DFT results

ferroelectric orthorhombic hafnium(IV) oxide, complex formed by an aluminum atom occupying a hafnium lattice site and an interstitial hydrogen atom, charge +1, spin 1/2, about C1 symmetry, nucleus: Hf with 7 O at 2.05 to 2.26 Å, 2.13 Å from the atom with the most spin; HSE06 (remark: a lower, rearranged state exists; the electron may be partly the host's own; the isotropic part lacks core polarization); ¹⁷⁷Hf isotropic hyperfine parameter a_iso: -13.6 MHz; dipolar ¹⁷⁷Hf hyperfine coupling constant T (A∥ = a_iso + 2T): -0.38 MHz